Computed values

compound & functional & shortest Mo_ads–Mo_surf distance [Å] & nearest-neighbour O_ads–Mo_surf distance [Å] & Mo–O bond length in the adsorbate [Å] \\
\hline
MoO adsorbed on Mo(110) & rev-vdW-DF2 & 2.40 & 2.12 & 2.17 \\